First-principles data

Pd-Ni compound Pd2Ni in Immm, (110) surface, 10.8 Å thick film; WC; total magnetic moment per atom 0.5 Bohr magnetons per atom